Simulation summary

According to r2SCAN meta-GGA, Ca$_{11}$Al$_{14}$O$_{32}$ (space group #5) (remark: signs depend on the cell's orientation) has a r$_{12}$^el of 0.13 pm/V and a r$_{61}$^el of 0.13 pm/V.
According to r2SCAN meta-GGA, CuAl$_3$As$_2$Se$_2$ (space group #115) (remark: signs depend on the cell's orientation) has a r$_{51}$^el of -0.63 pm/V and a r$_{13}$^el of -0.65 pm/V.
According to r2SCAN meta-GGA, Be$_4$Te$_3$Se (space group #115) (remark: signs depend on the cell's orientation) has a r$_{51}$^el of -0.57 pm/V and a r$_{13}$^el of -0.57 pm/V.
According to r2SCAN meta-GGA, Cu2Al2TeS3 (space group C2) (remark: signs depend on the cell's orientation) has a r$_{22}$^el of 0.83 pm/V, a r$_{63}$^el of 0.25 pm/V, a r$_{52}$^el of 0.24 pm/V, a r$_{43}$^el of -0.09 pm/V, a r$_{61}$^el of 0.70 pm/V and a r$_{41}$^el of 0.24 pm/V.